First-principles data

crystal, system, functional, isotropic ¹⁴N hyperfine coupling a [MHz], axial ¹⁴N hyperfine coupling b (A∥ = a + 2b) [MHz], quadrupole coupling eQVzz/h of ¹⁴N [MHz], field-gradient asymmetry η, net spin on the atom (in its Voronoi cell) [electrons], net s spin on the atom (in its PAW sphere) [electrons]
AlN, "Sc_Al-C_N, charge 0, spin 1/2, about C3v symmetry, nucleus: N with 4 Al at 1.88 to 1.90 Å, 2.93 Å from the atom with the most spin, mean of 3 alike", HSE, 6.17, 2.48, -0.10, 0.44, 0.044, 0.003